compound  symmetry  case  functional  remark  result
hcp Ru(0001) with one adsorbed Ta atom per cell  -  101 Å² surface cell  LAK + Boltzmann transport  the same calculation in r2SCAN missed its lab check  surface diffuseness 1 − p (0 = fully specular) 0.496; resistivity size-effect coefficient per surface, Δρ × t, thick-film limit 3.56 μΩ cm nm; diffuse scattering cross section per defect 46.7 Å²; Δ(ρd) at 1 defect/nm², relative to the clean surface 3.35 μΩ cm nm
CH3C(C)C(ads) → CH3CC(ads) + C(ads) on Rh(111)  -  -  optB88-vdW//rev-vdW-DF2  not checked against measurements  energy change of the surface reaction, each species adsorbed on its own 0.11 eV
Si(100) (2×1) reconstructed surface with every dimer atom capped by one H  -  dicarbonyl(cyclopentadienyl)(ethyl)ruthenium adsorbed, A = 1.18 nm² per cell  ωB97M-V//r2SCAN+rVV10  not checked against measurements  energy change on adsorption of the intact molecule (negative if bound) -0.62 eV
fragmentation SiCl2CH3(a) → CH3(a) + SiCl2(a) on (210)-oriented TiSi with silicon termination (axis convention b < c < a)  -  -  RPBE//rev-vdW-DF2  not checked against measurements  energy change of the surface reaction, each species adsorbed on its own 0.94 eV
amorphous InGaZnO4 with a low mass density of 5.24 g cm⁻³  -  Zn atom (bonded to 4 O; 3.16 Å from the defect) at an O vacancy (charge 0; the missing O was bonded to 1 Ga and 2 Zn; nearest metals Ga at 1.4 Å, Zn at 1.6 Å, Zn at 2.4 Å, Zn at 3.2 Å and In at 3.5 Å)  r2SCAN  not checked against measurements; a learned potential made the glass; with the core hole its sign may differ  initial-state Zn 1s core-level binding energy shift relative to the Zn average in the defect-free film -0.01 eV; Zn 1s binding energy shift in the initial-state approximation, relative to the same atom without the defect 0.06 eV
β-gallium oxide  C2/m, No. 12  K_Ga, at the 4i position with 6 O nearest neighbours at 2.00 Å on average  r2SCAN with HSE06 band edges  a lower state may be missing; a further charge may be stable  lowest charge state that is stable -2 e
alpha-As2Te3  C2/m  Sn on As's site, on the 4i site with 6 Te neighbours at a mean 2.87 Å  r2SCAN+rVV10 with HSE06 band edges  spin-orbit coupling matters here, and is left out; a charge may not be stable; this method missed its lab check  donor level (+/0) above Ev 0.43 eV; donor ionization energy (+/0) 0.34 eV; acceptor ionization energy (0/−) 0.49 eV; acceptor level (0/−) below Ec 0.27 eV
the aqueous oxidation of the Si-C bond of Si(OSiH3)3-CH3 (a cluster model of a low-k organosilicate) by H2O2  -  3 further explicit waters, etchant at 1 mol/L, multistep oxidation  ωB97M-V/C-PCM//B3LYP-D4  this method missed its lab check; probably too high, as this functional overestimates saddles with a long O-O bond  Gibbs free energy of activation ΔG‡ at 25 °C for the greatest climb from the reactants or any previously reached minimum 179.5 kJ mol⁻¹; decadic logarithm of the Eyring–Polanyi rate per bond in s⁻¹ at 25 °C with etchant at 1 mol dm⁻³ -18.7
intermediate in the aqueous oxidation of the Si-Si bond of SiH(OSiH3)2-SiH3 (a cluster model of silicon's native oxide) by H2O2  -  3 further explicit waters, etchant at 1 mol/L, multistep oxidation; at this point: adduct  B3LYP-D4/C-PCM  -  Si–Si distance to the leaving group 2.359 Å
low-cristobalite SiO2(101) with 4.9 single silanol groups per square nanometre  -  reaction O-Zr(C5H5)(NMe2)2* + O3 → O-Zr(NMe2)2(C5H5O3)* (oxidant's insertion; following O-H* + ZrCp(NMe2)3 → O-Zr(C5H5)(NMe2)2* + HNMe2; the grafted Zr is bonded to one O of the surface), A = 1.63 nm² per surface cell  transition-state theory on RPBE//r2SCAN+rVV10  not checked against measurements; one determinant describes ozone poorly  log10 of the reaction rate per free site in s⁻¹ from the gas at 1 Torr and 100 °C -5.3; log10 of the reaction rate per free site in s⁻¹ from the gas at 1 Torr and 200 °C -4.0; log10 of the reaction rate per free site in s⁻¹ from the gas at 1 Torr and 300 °C -3.1; log10 of the reaction rate per free site in s⁻¹ from the gas at 1 Torr and 400 °C -2.4
clean (100) surface of TiN  -  tetrakis(dimethylamido)hafnium adsorbed on a full inhibitor layer of 3-hexyne (bound by hexyne → C6H9* + ½ H2; 2.8 per nm²), 1.78 nm² periodic slab, gas held at 10 Pa  transition-state theory on optB88-vdW//r2SCAN+rVV10  not checked against measurements; its electronic state is in doubt; with estimated vibrations  log₁₀ of the equilibrium fractional surface coverage of the undissociated molecule at 250 °C, reactions excluded -7.2
amorphous InGaZnO_x (In/Ga/Zn molar ratio 1/2/1)  -  In atom (with a share of the trapped electrons; neighbours O at 2.10, 2.30, 2.37 and 2.59 Å; nearest metal In at 2.76 Å; 1.81 Å from the defect) at an O vacancy (charge 0; the missing O was bonded to 3 In; nearest metals In at 1.8 Å, In at 2.0 Å, In at 2.6 Å, Ga at 3.4 Å and Ga at 4.0 Å)  HSE06 on r2SCAN geometries  such values missed their lab check, which had only other elements; a learned potential made the glass; includes a lasting rearrangement of the glass  ¹¹⁵In NMR quadrupolar coupling parameter C_Q -386 MHz; asymmetry parameter η of the electric field gradient tensor 0.50
gaseous Si(CH2Ph)F3  -  name: (benzyl)trifluorosilane  ωB97M-V without VV10//ωB97X-D3(BJ)  -  μ_tot 2.29 D
Cu  Fm-3m  Cl-N pair (Cl on Cu's site and interstitial N), 108-site supercell, 2.69 Å apart, sharing no host neighbours, N beside 5 Cu  r2SCAN  -  d_min(N-Cu) 1.85 Å
molybdenum (Mo)  Im-3m, No. 229  Al-C pair (Al on Mo's site and interstitial C), cell with 108 lattice sites, defect–defect distance 3.53 Å, 2 bridging host atoms, C 6-fold coordinated to Mo  r2SCAN  not checked against measurements; the interaction reaches far, so further shells and periodic images may matter  E_bind (> 0 attractive, < 0 repulsive) 0.154 eV
Sn(C2H3O2)(OH)5²⁻ (aq)  -  octahedral, singlet, ligand bound by 1 carboxyl O; ligand, in any protonation state: acetate  ωB97M-V/SMD//B3LYP-D4 with no outer waters  -  intrinsic atomic orbital (IAO) charge of the Sn atom 1.90 e; intrinsic atomic orbital charge on the acetate ligand -0.69 e; average OH ligand charge (IAO) -0.64 e; most positive H atomic charge (IAO) 0.375 e
β-silicon nitride  P63/m, No. 176  O_i–Al_Si, charge 0, spin 1/2, about C1 symmetry, nucleus: N with 1 O at 1.44 Å, 2 Si at 1.78 to 1.81 Å and 1 Al at 1.99 Å, 1.44 Å from the atom with the most spin  r2SCAN on HSE06 geometries  in a test radical the isotropic part was over 25% off the all-electron value  ¹⁴N isotropic hyperfine coupling constant 3.21 MHz; dipolar hyperfine coupling T of ¹⁴N (A∥ = A_iso + 2T) 3.37 MHz
gaseous SnMe3(OtBu)  -  -  PBE0-D3(BJ)  -  molecular dipole 1.64 D; HOMO eigenvalue -6.96 eV; theoretical frontier orbital energy gap 6.54 eV; zero-point vibrational energy 612.5 kJ mol⁻¹; S°(298 K) 516 J/(mol K); harmonic wavenumber of the strongest infrared band 780 cm⁻¹
CO-covered Si-terminated Mo5Si3(110)  -  in-plane cell area 1.01 nm²  rev-vdW-DF2  not checked against measurements  mean adsorption energy per adsorbate at 1.0 per nm² (negative values mean binding) -1.63 eV; mean adsorption energy per adsorbate at 4.0 per nm² (negative values mean binding) -1.47 eV; mean adsorption energy per adsorbate at 5.0 per nm² (negative values mean binding) -1.36 eV; mean adsorption energy per adsorbate at 6.0 per nm² (negative values mean binding) -1.28 eV; mean adsorption energy per adsorbate at 8.0 per nm² (negative values mean binding) -1.15 eV; mean adsorption energy per adsorbate at 9.9 per nm² (negative values mean binding) -1.02 eV
reaction Ti(CH2)* → Ti* + CH2* on Si-terminated C49-TiSi2(021) (axes a < c < b)  -  -  RPBE//rev-vdW-DF2  this method puts whole depositions too far uphill  energy change of the surface reaction, each species adsorbed on its own -0.14 eV
adsorbed SiH2I2 on bare Co(0001)  -  intact molecule, surface coverage 1.19 nm^-2  r2SCAN+rVV10  at best metastable, as a reacted form is lower in r2SCAN+rVV10  surface deformation energy 0.09 eV; E(adsorbate in adsorbed geometry) − E(relaxed free adsorbate) 0.11 eV; interaction energy between the distorted adsorbate and distorted surface -1.34 eV; E_ads,nl (nonlocal dispersion part of the adsorption energy) -0.63 eV; adsorption ΔZPE -0.03 eV; top harmonic vibrational wavenumber of the adsorbate 2234 cm⁻¹
reaction Al(dmap)(CH3)2* → Al(dmap)(CH3)* + CH3* on Al-terminated θ-CuAl2(001)  -  dmap: 1-dimethylamino-2-propoxide  RPBE//rev-vdW-DF2  -  Ea from the adsorbed reactant 0.46 eV; TS energy vs. gas-phase reactant 0.27 eV
solid C4H11ClGe (SMILES [CH3][Ge]([CH3])([CH3])[CH2]Cl)  -  molecular crystal, space group Pna21, 4 formula units per primitive cell, hypothetical packing copied from the Si analogue  rev-vdW-DF2  this method missed its lab check on differences between like compounds; this functional's sublimation energies depend on the pseudopotentials  ΔE_sub (static, no vibrations) 60.3 kJ mol⁻¹; molar sublimation enthalpy Δ_subH_m(298 K) 55.1 kJ mol⁻¹; cohesive energy of the crystal relative to unrelaxed molecules 61.5 kJ mol⁻¹; molecular relaxation energy (gas-phase minimum minus isolated molecule at its crystal geometry) -1.3 kJ mol⁻¹
a-HfO2 with an OH site density of 6.7 sites/nm²  -  HfI4 adsorbed on a full inhibitor layer of butylphosphonic acid (bound by BuPO3H2 + OH* → PC4H10O3* + H2O; 3.3 per nm²), less one molecule per cell,, 1.19 nm² periodic slab, gas held at 10 Pa  transition-state theory on rev-vdW-DF2//r2SCAN+rVV10  not checked against measurements; one patch of a glass that a learned potential made; with estimated vibrations  log₁₀ of the equilibrium fractional surface coverage of the undissociated molecule at 250 °C, reactions excluded -2.0